Q: What does r2SCAN+rVV10+SOC give for an As-for-vanadium substitution (As<sub>V</sub>) in V<sub>3</sub>Co [Pm-3n] (1 in every 24 substituted) (remark: doubtful: it includes the strain energy of another functional's geometry)?
A: The substitution energy is -0.25 eV.

Task: estimate the DFT-r2SCAN result for P substituting for B (6-fold site) in Ru2B3 [P63/mmc] (1 in 24).
Answer: substitution energy 0.91 eV

Task: estimate the TM result for As substituting for S (site 2 of 2) in ZnIn2S2Se2 [P1] (1 in 10) (remark: doubtful: it includes the strain energy of another functional's geometry).
Answer: substitution energy 2.01 eV

Q: What does PET-MAD-S 1.6 (machine-learned potential) give for a Pb-for-In substitution (Pb<sub>In</sub>) (site 1 of 5) in In<sub>5</sub>AlN<sub>4</sub>As<sub>2</sub> [P3m1] (1 in every 15 substituted)?
A: The substitution energy is 1.15 eV.

Task: estimate the DFT-HSE06 result for a Sn-for-Co substitution (Sn<sub>Co</sub>) (site 1 of 2) in Co<sub>2</sub>Si [Pnma] (1 in every 16 substituted) (remark: doubtful).
Answer: substitution energy 1.88 eV

Task: estimate the DFT-HSE06 result for a Pb-for-Bi substitution (Pb<sub>Bi</sub>) in K<sub>2</sub>ScBiTe<sub>4</sub> [P2/m] (1 in every 4 substituted) (remark: doubtful: it includes the strain energy of another functional's geometry).
Answer: substitution energy 0.56 eV

Q: What does DFT-r2SCAN give for a Fe-for-Mo substitution (Fe<sub>Mo</sub>) (15-fold site) in Mo<sub>4</sub>Ni<sub>3</sub> [Cmmm] (1 in every 16 substituted)?
A: The substitution energy is 0.23 eV.

Q: What does WC give for a Se-for-Te substitution (Se<sub>Te</sub>) (site 1 of 2) in Pb<sub>5</sub>S<sub>2</sub>Te<sub>3</sub> [C2/m] (1 in every 9 substituted) (remark: doubtful: it includes the strain energy of another functional's geometry)?
A: The substitution energy is -0.32 eV.

Task: estimate the rVV10 result for a Sn-for-Si substitution (Sn<sub>Si</sub>) in SrRhCoSi<sub>2</sub> [I-4m2] (1 in every 10 substituted) (remark: doubtful: it includes the strain energy of another functional's geometry).
Answer: substitution energy 0.92 eV

Q: What does r2SCAN+D3(BJ)-ATM give for a Ge-for-Te substitution (Ge<sub>Te</sub>) in moncheite (PtTe<sub>2</sub>) (1 in every 18 substituted)?
A: The substitution energy is 0.36 eV.

Q: What does rev-vdW-DF2 give for a Ba-for-Sr substitution (Ba<sub>Sr</sub>) in Sr<sub>2</sub>Ag<sub>4</sub>ZnSn<sub>3</sub> [C222] (1 in every 6 substituted) (remark: doubtful: it includes the strain energy of another functional's geometry)?
A: The substitution energy is -0.20 eV.

Q: What does SevenNet-l3i5 (machine-learned potential) give for a Cd-for-Ga substitution (Cd<sub>Ga</sub>) in BaGaBO<sub>3</sub>F<sub>2</sub> [P6<sub>3</sub>/m] (1 in every 6 substituted)?
A: The substitution energy is 3.53 eV.

Q: What does PET-OMAD-S (machine-learned potential) give for a Mg-for-Al substitution (Mg<sub>Al</sub>) (3-fold site) in BaSr<sub>4</sub>InAl<sub>5</sub> [P-6m2] (1 in every 20 substituted)?
A: The substitution energy is 0.54 eV.

Task: estimate the DFT-PBEsol result for a P-for-C substitution (P<sub>C</sub>) (site 3 of 3) in Ge<sub>3</sub>SiC<sub>4</sub> [Cm] (1 in every 16 substituted).
Answer: substitution energy -0.15 eV

Q: What does DFT-r2SCAN give for a P-for-S substitution (P<sub>S</sub>) (next to 3 Sn) in WSn<sub>3</sub>S<sub>4</sub>Se<sub>4</sub> [R3m] (1 in every 8 substituted)?
A: The substitution energy is 1.54 eV.

Task: estimate the DFT-PBEsol result for a Ge-for-Al substitution (Ge<sub>Al</sub>) in Ta<sub>2</sub>Co<sub>2</sub>Al [P4/mbm] (1 in every 6 substituted).
Answer: substitution energy 0.38 eV

Q: What does DFT-r2SCAN give for an In-for-Ti substitution (In<sub>Ti</sub>) in anti-rutile Ti<sub>2</sub>N (1 in every 16 substituted)?
A: The substitution energy is 3.79 eV.

Q: What does rev-vdW-DF2 give for Fe substituting for Pt (site 2 of 2) in HfSnPt2Se8 [P2/m] (1 in 4)?
A: The substitution energy is 0.42 eV.

Q: What does PET-MAD-S 1.6 (machine-learned potential) give for a Ge-for-P substitution (Ge<sub>P</sub>) (site 1 of 2) in SnPSe<sub>3</sub> [Pc] (1 in every 8 substituted)?
A: The substitution energy is -0.04 eV.

Q: What does DFT-r2SCAN give for a Ni-for-Co substitution (Ni<sub>Co</sub>) in Co<sub>2</sub>In<sub>3</sub> [P-3m1] (1 in every 12 substituted) (remark: doubtful: the cells may differ in a second way, such as a distortion that only some of them made, so their differences needn't come from the stated change)?
A: The substitution energy is -1.14 eV.

Q: What does DFT-PBEsol give for a Hf-for-Zr substitution (Hf<sub>Zr</sub>) in Zr<sub>2</sub>Co [I4/mcm] (1 in every 16 substituted)?
A: The substitution energy is -0.03 eV.

Task: estimate the DFT-HSE06 result for a Li-for-Si substitution (Li<sub>Si</sub>) (site 3 of 5) in 15R-SiC (1 in every 35 substituted).
Answer: substitution energy 6.11 eV

Q: What does vdW-DF2 give for a Zn-for-Cd substitution (Zn<sub>Cd</sub>) (site 3 of 3) in MgCd<sub>6</sub>Te<sub>7</sub> [Cm] (1 in every 12 substituted) (remark: doubtful: it includes the strain energy of another functional's geometry)?
A: The substitution energy is -0.04 eV.

Q: What does DFT-HSE06 give for P substituting for Se (3-fold site) in LaRh6Se8 [R-3] (1 in 16) (remark: doubtful: it includes the strain energy of another functional's geometry)?
A: The substitution energy is 0.27 eV.

Task: estimate the DFT-HSE06 result for a Br-for-Se substitution (Br<sub>Se</sub>) (site 2 of 2) in Pb<sub>6</sub>SSe<sub>2</sub>Te<sub>3</sub> [P3m1] (1 in every 8 substituted) (remark: doubtful).
Answer: substitution energy 0.19 eV

Task: estimate the TM result for a Ca-for-Zn substitution (Ca<sub>Zn</sub>) in chalcopyrite ZnSnAs<sub>2</sub> [I-42d] (1 in every 8 substituted) (remark: doubtful: it includes the strain energy of another functional's geometry).
Answer: substitution energy -0.51 eV

Task: estimate the DFT-HSE06 result for an In-for-Al substitution (In<sub>Al</sub>) (next to 4 As) in GaAl<sub>3</sub>PAs<sub>3</sub> [Amm2] (1 in every 18 substituted) (remark: doubtful: it includes the strain energy of another functional's geometry).
Answer: substitution energy 0.76 eV

Q: What does DFT-PBEsol give for an As-for-Nb substitution (As<sub>Nb</sub>) (site 1 of 2) in NbSe<sub>2</sub> [P6<sub>3</sub>/mmc] (1 in every 12 substituted) (remark: doubtful: it includes the strain energy of another functional's geometry)?
A: The substitution energy is 3.36 eV.

Q: What does SOGGA give for W substituting for V (8-fold site) in V3Mn4Si [R-3m] (1 in 12) (remark: doubtful: it includes the strain energy of another functional's geometry)?
A: The substitution energy is 0.58 eV.

Task: estimate the r2SCAN+D3(BJ) result for a Sb-for-Se substitution (Sb<sub>Se</sub>) (site 3 of 3) in Hf<sub>2</sub>SnSSe<sub>5</sub> [Cm] (1 in every 30 substituted) (remark: doubtful).
Answer: substitution energy 2.44 eV

Task: estimate the MACE-MPA-0 (machine-learned potential) result for an Ir-for-Co substitution (Ir<sub>Co</sub>) in TaCoAl<sub>5</sub> [P4/mmm] (1 in every 4 substituted).
Answer: substitution energy -0.66 eV

Q: What does SevenNet-0 (machine-learned potential) give for a Sn-for-In substitution (Sn<sub>In</sub>) in Hf<sub>5</sub>NbIn<sub>2</sub> [C2/m] (1 in every 8 substituted)?
A: The substitution energy is -0.22 eV.